Simulation summary

Xe(100) (Fm-3m) with a TaN(100) (Fm-3m) overlayer by r2SCAN+rVV10 (remark: this method failed a lab check: work of separation) → work of separation 0.289 J/m2
Pm-3m NdZn(100) on Pnma Bi2S3(100) by r2SCAN+rVV10 → shortest distance across the interface 2.25 Å, interface dipole barrier 0.0890 eV